Calculated properties

When Pca2_1 HfO<sub>2</sub>:(Gd,Ti) with 12.5% Gd and 6.25% Ti on the cation sublattice and 3.12% charge-compensating V_O on the O sublattice (zero stress, single Hf<sub>26</sub>Gd<sub>4</sub>Ti<sub>2</sub>O<sub>62</sub> SQS, single domain, axis 1 ∥ long axis, axis 3 ∥ P (fluorite reference)) is calculated with DFT (r2SCAN) (remark: not checked against measurements; the polar phase is strongly distorted), the elastic constant C44 is 78 GPa, the elastic constant C55 is 68 GPa and the elastic constant C66 is 90 GPa.
We ran DFT (LDA) on ZrO<sub>2</sub>:(Sc,F) in the polar Pca2₁ phase, 3.12% cation-site Sc and 1.56% anion-site F (unstressed, a single quasi-random Zr<sub>31</sub>ScO<sub>63</sub>F supercell, uniform P reversal in which polar and spacer layers trade places) (remark: not checked against measurements) and found that its energy of the reversed state relative to the start, with the dopants left in place is 17.3 meV per formula unit and its spontaneous polarization (half the charge switched along c) is 55.3 μC/cm².
We ran r²SCAN ΔSCF on HSE06 geometries on an O atom (bonded to 3 Hf at 2.07 to 2.10 Å; 2.8 Å from the defect's centre; 3.2 Å into the monoclinic HfO2 from the interface) at an O vacancy with added 2 H (charge 0; 1.2 Å into the monoclinic HfO2 from the interface) in a stack of (001)-oriented monoclinic HfO<sub>2</sub> on amorphous SiO<sub>2</sub> (remark: atoms' shifts narrowly missed their lab check; one small model of the interface) and found that its core-level O 1s binding-energy shift (relative to the mean line inside the monoclinic HfO2 without the defect) is 0.04 eV.
We ran HISS on an N vacancy near the interface of Si<sub>3</sub>N<sub>4</sub> deposited on the polar faces of GaN (in GaN, 6.0 Å from interface 2 (GaN (000-1), N face, against Si<sub>3</sub>N<sub>4</sub>), 4 Ga neighbours) (remark: one site in one model; the same calculation in HSE06 missed its lab check) and found that its transition level above valence band of GaN (+3/+1) is 0.77 eV, its transition level above valence band of GaN (+1/0) is 3.53 eV and its transition level above valence band of GaN (0/-1) is 3.62 eV.
We ran transition-state theory on optB88-vdW//r²SCAN+rVV10 on HfCl4 adsorbed on a full inhibitor layer of trimethoxy(propyl)silane (bound by Si(nPr)(OMe)3 + H* → SiC5H13O2* + CH4O; 2.0 per nm²) on a-TiO<sub>2</sub> (4.1 OH/nm²) (in-plane cell area 1.46 nm²) (remark: not checked against measurements; it binds more strongly between the inhibitors; one patch of a glass that a learned potential made; with estimated vibrations) and found that its Arrhenius activation energy of molecular desorption (250 °C) is 1.38 eV, its log10 of the rate constant of molecular desorption in s⁻¹ (150 °C) is 2.0, its log10 of the rate constant of molecular desorption in s⁻¹ (250 °C) is 5.2 and its log10 of the rate constant of molecular desorption in s⁻¹ (350 °C) is 7.3.
When interstitial Ru in wurtzite GaN (space group P63mc) (with the pure elements as reservoirs) is calculated with hybrid DFT (HSE06) (remark: a lower state may be missing; a hybrid suits this metal reservoir poorly; not checked against measurements), the formation energy with Fermi level in mid gap is 6.09 eV, the most stable charge with Fermi level in mid gap is 2 e, the formation energy with Fermi level at valence band top (charge +2) is 2.88 eV and the formation energy with Fermi level at valence band top (charge 0) is 8.01 eV.
When an O atom (bonded to 4 Zn; 3.27 Å from the defect) at an O vacancy (charge 0; the missing O was bonded to 4 Zn; nearest metals Zn at 1.7 Å, Zn at 1.9 Å, Zn at 2.1 Å, Zn at 2.8 Å and Zn at 2.9 Å) in a-InZnO (In:Zn = 1:5) is calculated with DFT (r2SCAN) (remark: not checked against measurements; a learned potential made the glass; it may ionize in a larger cell; with the core hole its sign may differ), the initial-state O 1s binding-energy shift (relative to its element's mean in the defect-free film) is -0.36 eV and the initial-state O 1s binding-energy shift (relative to the same atom without the defect) is 0.00 eV.
We ran harmonic transition-state theory on optB88-vdW//rev-vdW-DF2 on bond cleavage in adsorbed SiI<sub>2</sub>N(C(CH<sub>3</sub>)(NCH(CH<sub>3</sub>)<sub>2</sub>))(CH(CH<sub>3</sub>)<sub>2</sub>) yielding the adsorbates iPr-amd and SiI<sub>2</sub> on silicon-terminated CoSi<sub>2</sub>(111) (iPr-amd: N,N'-diisopropylacetamidinate) (remark: the same calculation in rev-vdW-DF2 missed its lab check on barriers) and found that its log10 of the forward rate constant in s⁻¹ (200 °C) is 3.5, its log10 of the forward rate constant in s⁻¹ (300 °C) is 5.1, its log10 of the forward rate constant in s⁻¹ (400 °C) is 6.3 and its log10 of the backward rate constant in s⁻¹ (300 °C, per site at unit coverages) is 4.0.
We ran r²SCAN+rVV10 on rescaled r²SCAN geometries on P bound to the Ir vacancy in AlIr (space group Pm-3m) (P coordinated by 8 Al and 6 Ir) (remark: not checked against measurements; the real crystal is probably full of vacancies, unlike this ideal one; the small cell strains the interstitial, raising its energy) and found that its binding energy of interstitial P to the vacancy (positive if they attract, without zero-point energy) is 4.06 eV and its binding energy of interstitial P to the vacancy (positive if they attract, with zero-point energy from r2SCAN) is 4.10 eV.
We ran r²SCAN-D4//ωB97X-D3(BJ) on gaseous Co(SiH3)⁻ (quartet, anion of: (silyl)cobalt) (remark: the doublet is spin-contaminated, so the true gap may differ much; a ground state's spin is unsure) and found that its electronic energy of the doublet relative to the quartet is 0.07 eV.
When solid In2(C7H10F6NO2)2(Me)4 (C7H10F6NO2 has SMILES COCCNCC([O-])(C(F)(F)F)C(F)(F)F) (molecular solid crystallizing in P21/c, primitive cell containing 2 formula units) is calculated with r²SCAN+rVV10//rev-vdW-DF2 (remark: the same calculation in rev-vdW-DF2 missed its lab check on differences between like compounds; melting and decomposition are ignored), the log10 of the vapor pressure in Pa (25 °C) is -7.3, the log10 of the vapor pressure in Pa (100 °C) is -2.3, the log10 of the vapor pressure in Pa (150 °C) is 0.1, the log10 of the vapor pressure in Pa (200 °C) is 1.9 and the sublimation temperature at a vapor pressure of 1 Torr is 480 K.
We ran DFT (PBEsol) on tetragonal (P42/nmc) Hf0.5Zr0.5O2 with Sn on 6.25% of the cation sites and uncompensated vacancies on 3.12% of the O sites (stress-free, one quasi-random Hf15Zr15Sn2O62 cell) (remark: the same calculation in r2SCAN+rVV10 missed its lab check) and found that its energy relative to the polar Pca21 phase is 26.4 meV per formula unit.
When the gas-phase DEA reaction SiCl<sub>3</sub>(NCO) + e⁻ → SiCl<sub>2</sub>(NCO)⁻ + Cl is calculated with ωB97M-V//ωB97X-D3(BJ) (remark: not checked against measurements), the thermochemical threshold energy at 0 K is 1.83 eV.
When the process WHF(g) + e⁻ → WH(g) + F⁺(g) + 2e⁻ is calculated with r²SCAN-D4//ωB97X-D3(BJ) (remark: not checked against measurements), the thermochemical threshold energy at 0 K is 23.20 eV.
When a Ga atom (bonded to 4 O; 2.72 Å from the defect) at interstitial H (charge -1; as H on metal; nearest metals In at 1.7 Å, Ga at 2.7 Å, Zn at 3.0 Å, Zn at 3.3 Å and Ga at 3.5 Å) in low-density amorphous InGaZnO<sub>4</sub> (5.24 g/cm³) is calculated with HSE06 on r²SCAN geometries (remark: such values missed their lab check; a learned potential made the glass; usually not the lowest form at this charge), the quadrupole coupling C_Q of ⁷¹Ga is 15.4 MHz.
We ran HSE06 on r²SCAN geometries on a Zn atom (bonded to 4 O; 2.28 Å from the defect) at interstitial H (charge -1; as a hydroxyl; nearest metals Zn at 2.3 Å, Ga at 2.5 Å, Ga at 2.5 Å, Zn at 2.6 Å and Zn at 2.8 Å) in amorphous InGaZnO_x (In/Ga/Zn molar ratio 2/1/2) (remark: such values missed their lab check; a learned potential made the glass; metals trap two of the electrons, and in HSE06 such forms are almost never as stable as charge +1) and found that its quadrupole coupling C_Q of ⁶⁷Zn is 21.2 MHz.